Compound  System  Method  Remark  Mean bond length ⟨r⟩ of the stretching bonds [Å]
α-cristobalite SiO2(101) with 4.9 single silanols per nm²  band of the Si-O stretch of OH bonded to Si (the higher in wavenumber of 2 such; one mode per cell) at the reacting site after the step Zn-O-H* + Hf(NMe2)4 → Zn-O-Hf(NMe2)3* + HNMe2 (earlier: ZnMe2 binds at O-H and loses Me as CH4, then H2O replaces the grafted group's Me with OH, releasing CH4), 1.6 nm² cell  rev-vdW-DF2  the product may have lower forms  1.620